I41/a BaMoO4(001) on P-4m2 AlInP2(100) [zincblende (110)], fit 2
functional: r2SCAN+rVV10
work of interfacial separation: 0.901 J/m²
shortest nearest-neighbor distance across the interface: 1.84 Å
potential step due to the interface dipole: -1.81 eV

hexagonal LaZn5 (10-10) with an orthorhombic Cu3Sn (001) overlayer
functional: r2SCAN+rVV10
work of interfacial separation: 2.73 J/m²
shortest nearest-neighbor distance across the interface: 2.33 Å
Φ(Cu3Sn) − Φ(LaZn5): 0.615 eV

bilayer SiAs
functional: r2SCAN+rVV10
interlayer separation energy: 0.253 J/m²
tangential interface stiffness (Kt): 18.1 GPa/nm
spacing between the closest atomic planes of the two layers: 2.30 Å

hexagonal SrPd5 (10-10) with a fcc Pd (100) overlayer, fit 3
functional: r2SCAN+rVV10
work of interfacial separation: 3.06 J/m²
shortest nearest-neighbor distance across the interface: 2.55 Å
Φ(Pd) − Φ(SrPd5): -0.117 eV

tetragonal Sr2ZnN2 (001) with a cubic KMgF3 (100) overlayer
functional: r2SCAN+rVV10
work of interfacial separation: 1.93 J/m²
shortest nearest-neighbor distance across the interface: 2.12 Å
potential step due to the interface dipole: 1.38 eV

Pm-3m BaMoO3(111) on P-3m1 Ba5Nb4O15(0001)
functional: r2SCAN+rVV10
remark: this method failed a lab check: work of separation
work of interfacial separation: 3.22 J/m²

P2/c InNbO4(010) on R-3m Bi2Se3(0001)
functional: r2SCAN+rVV10
work of interfacial separation: 0.350 J/m²
shortest nearest-neighbor distance across the interface: 2.99 Å
potential step due to the interface dipole: 0.247 eV

tetragonal CuGaS2 (110) with a tetragonal FePd (100) overlayer
functional: r2SCAN+rVV10
remark: this method failed a lab check: work of separation
work of interfacial separation: 1.80 J/m²

P63/mmc MoS2(0001) on P63/mmc MoSe2(0001)
functional: r2SCAN+rVV10
work of interfacial separation: 0.376 J/m²
shortest nearest-neighbor distance across the interface: 3.62 Å
potential step due to the interface dipole: 0.0665 eV

cubic ZrO2 (110) with an orthorhombic BeSiN2 (010) overlayer
functional: r2SCAN+rVV10
work of interfacial separation: 2.16 J/m²
shortest nearest-neighbor distance across the interface: 1.59 Å
potential step due to the interface dipole: 2.48 eV

orthorhombic KCuO2 (110) with a cubic CsF (110) overlayer, fit 3
functional: r2SCAN+rVV10
work of interfacial separation: 0.585 J/m²
shortest nearest-neighbor distance across the interface: 2.48 Å
potential step due to the interface dipole: -0.0885 eV

P-3m1 MgBr2(0001) on P63mc ZnO(0001)A
functional: r2SCAN+rVV10
work of interfacial separation: 0.533 J/m²
shortest nearest-neighbor distance across the interface: 1.94 Å
potential step due to the interface dipole: 0.958 eV

orthorhombic KCuO2 (010) with a cubic AgBr (110) overlayer
functional: r2SCAN+rVV10
work of interfacial separation: 0.199 J/m²
shortest nearest-neighbor distance across the interface: 3.28 Å
potential step due to the interface dipole: 1.45 eV

hexagonal Nb3Se4 (11-20) with a monoclinic Ir4Si5 (001) overlayer
functional: r2SCAN+rVV10
work of interfacial separation: 1.46 J/m²
shortest nearest-neighbor distance across the interface: 2.47 Å
Φ(Ir4Si5) − Φ(Nb3Se4): -0.0479 eV

Fm-3m Li2Te(110) on F-43m CdTe(110)
functional: r2SCAN+rVV10
work of interfacial separation: 0.741 J/m²
shortest nearest-neighbor distance across the interface: 2.78 Å
potential step due to the interface dipole: -0.525 eV

P-3m1 Sm2O2S(0001) on P63/mmc MoSe2(0001)
functional: r2SCAN+rVV10
work of interfacial separation: 0.366 J/m²
shortest nearest-neighbor distance across the interface: 3.10 Å
potential step due to the interface dipole: -0.105 eV

cubic MgS (100) with a cubic ThN (100) overlayer
functional: r2SCAN+rVV10
remark: this method failed a lab check: work of separation
work of interfacial separation: 1.72 J/m²

TiSi2 (010) (Fddd) with a tetragonal Sr2Nb5O9 (001) overlayer
functional: r2SCAN+rVV10
work of interfacial separation: 1.34 J/m²
shortest nearest-neighbor distance across the interface: 2.07 Å
Φ(Sr2Nb5O9) − Φ(TiSi2): -1.53 eV

baddeleyite-type HfO2 (001) covered by Co (0001)
functional: r2SCAN+rVV10
remark: this method failed a lab check: a work of adhesion's change between two substrates
work of separation (WoS): 1.57 J/m²
work of adhesion (lesser of the work of separation and twice the metal surface energy): 1.57 J/m²
equilibrium wetting angle θeq: 113 °

P213 CoSi(111) on Fm-3m K2Se(111)
functional: r2SCAN+rVV10
remark: this method failed a lab check: work of separation
work of interfacial separation: 0.518 J/m²

Fm-3m KH(100) on P4mm PbTiO3(100)
functional: r2SCAN+rVV10
work of interfacial separation: 1.77 J/m²
shortest nearest-neighbor distance across the interface: 1.95 Å
potential step due to the interface dipole: -2.06 eV

orthorhombic BaPd (111) with a L12 HfIr3 (100) overlayer
functional: r2SCAN+rVV10
work of interfacial separation: 2.63 J/m²
shortest nearest-neighbor distance across the interface: 2.63 Å
Φ(HfIr3) − Φ(BaPd): 2.50 eV

orthorhombic CaTiO3 (010) with an orthorhombic CaMnO3 (010) overlayer
functional: r2SCAN+rVV10
work of interfacial separation: 3.46 J/m²
shortest nearest-neighbor distance across the interface: 1.86 Å
potential step due to the interface dipole: 3.01 eV

tetragonal LaOF (101) with a tetragonal Li2CN2 (101) overlayer
functional: r2SCAN+rVV10
work of interfacial separation: 0.756 J/m²
shortest nearest-neighbor distance across the interface: 1.85 Å
potential step due to the interface dipole: -0.0989 eV

CsCl-type TmTl (110) with a trigonal NiTe2 (0001) overlayer, fit 2
functional: r2SCAN+rVV10
work of interfacial separation: 1.53 J/m²
shortest nearest-neighbor distance across the interface: 2.91 Å
Φ(NiTe2) − Φ(TmTl): 0.778 eV

orthorhombic InGaN2 (010) [wurtzite (10-10)] with a rhombohedral B13C2 (0001) overlayer
functional: r2SCAN+rVV10
remark: this method failed a lab check: work of separation
work of interfacial separation: 3.44 J/m²

rhombohedral BaNiF6 (11-20) with a zircon-type ZrSiO4 (100) overlayer
functional: r2SCAN+rVV10
work of interfacial separation: 0.446 J/m²
shortest nearest-neighbor distance across the interface: 2.22 Å
potential step due to the interface dipole: 0.0864 eV

tetragonal HgCdTe2 (001) [zincblende (100)] with a tetragonal CaHI (001) overlayer
functional: r2SCAN+rVV10
work of interfacial separation: 0.179 J/m²
shortest nearest-neighbor distance across the interface: 3.84 Å
potential step due to the interface dipole: -0.0961 eV

Im-3 IrP3(110) on Fd-3m Si(100), fit 3
functional: r2SCAN+rVV10
work of interfacial separation: 2.58 J/m²
shortest nearest-neighbor distance across the interface: 2.21 Å
potential step due to the interface dipole: -0.212 eV

rhombohedral Al2O3 (01-12) with a monoclinic ScTaO4 (010) overlayer
functional: r2SCAN+rVV10
work of interfacial separation: 2.47 J/m²
shortest nearest-neighbor distance across the interface: 1.87 Å
potential step due to the interface dipole: -0.859 eV

β-Ba2TiO4 (10-1) with an orthorhombic GeSe (001) overlayer
functional: r2SCAN+rVV10
work of interfacial separation: 0.764 J/m²
shortest nearest-neighbor distance across the interface: 1.84 Å
potential step due to the interface dipole: 1.64 eV

hexagonal C (0001) with a fcc Rh (111) overlayer
functional: r2SCAN+rVV10
work of interfacial separation: 0.687 J/m²
shortest nearest-neighbor distance across the interface: 2.31 Å
Φ(Rh) − Φ(C): 0.827 eV